rhombohedral LaAlO3 [R-3c], substitutional Ca on the La site, ground-state structure at each charge state q by HSEsol (remark: rough, as the host's stress is far from linear; not checked against measurements) → relaxation volume ΔV_rel of the 0 charge state -1.8 Å³